| compound | symmetry | method | elastic stiffness coefficient c33 [GPa] | elastic stiffness coefficient c44 [GPa] | elastic stiffness coefficient c66 [GPa] | experiment |
|---|---|---|---|---|---|---|
| rock-salt BaO | Fm-3m | rVV10 | 132 | 34.7 | 34.7 | C44 34.4 GPa (rocksalt) |